rev-vdW-DF2 with spin-orbit coupling predicts that a 6-layer MoS2 film with layer sequence AbA BcB AbA BcB CaC AbA (anion sites in capitals, lettered from the bottom) (sites lettered from the bottom, anions in capitals) (remark: not checked against measurements) has a mean electrostatic potential at layer 2's atoms minus layer 1's (from the bottom) of -51.3 mV, a mean electrostatic potential at layer 3's atoms minus layer 2's (from the bottom) of 60.5 mV, a mean electrostatic potential at layer 4's atoms minus layer 3's (from the bottom) of -62.1 mV, a mean electrostatic potential at layer 5's atoms minus layer 4's (from the bottom) of -63.4 mV and a mean electrostatic potential at layer 6's atoms minus layer 5's (from the bottom) of -71.6 mV. rev-vdW-DF2 with spin-orbit coupling gives a 6-layer stack of BN in Ab Ca Bc Ca Ab Bc stacking (sites lettered from the bottom, anions in capitals) (remark: not checked against measurements) a mean electrostatic potential at layer 2's atoms minus layer 1's (from the bottom) of -107.9 mV, a mean electrostatic potential at layer 3's atoms minus layer 2's (from the bottom) of -134.9 mV, a mean electrostatic potential at layer 4's atoms minus layer 3's (from the bottom) of 136.8 mV, a mean electrostatic potential at layer 5's atoms minus layer 4's (from the bottom) of 139.9 mV and a mean electrostatic potential at layer 6's atoms minus layer 5's (from the bottom) of 107.9 mV. DFT-LDA gives a 6-layer stack of WSe2 in AbA BcB AbA CaC BcB CaC stacking (sites lettered from the bottom, anions in capitals) (remark: not checked against measurements) a mean electrostatic potential at layer 2's atoms minus layer 1's (from the bottom) of -49.6 mV, a mean electrostatic potential at layer 3's atoms minus layer 2's (from the bottom) of 62.6 mV, a mean electrostatic potential at layer 4's atoms minus layer 3's (from the bottom) of 65.4 mV, a mean electrostatic potential at layer 5's atoms minus layer 4's (from the bottom) of 64.0 mV and a mean electrostatic potential at layer 6's atoms minus layer 5's (from the bottom) of -76.5 mV.